Computed values

At the HSE06 level, orthorhombic Sc4SnSe3 (space group Cmmm) shows an elastic-constant Debye temperature T_D of 366.2 K.

At the PBEsol level, CeY2In3 (space group P4/mmm) shows a B_0 of 59 GPa.